compound  case  theory  remark  transition level ε(3+/1+) measured from the VBM [eV]
additional gold atom in the amorphous InGaZnO4 matrix  average of the lowest-energy sites of the cells  PBEsol on r2SCAN geometries  not checked against measurements; a learned potential made the glass  0.15